Ta2CS2 (tantalum carbosulfide), neutral C vacancy in a sheet, 35-atom supercell, elemental reference states / r2SCAN+SOC (remark: doubtful) / defect formation enthalpy ΔH_f 2.24 eV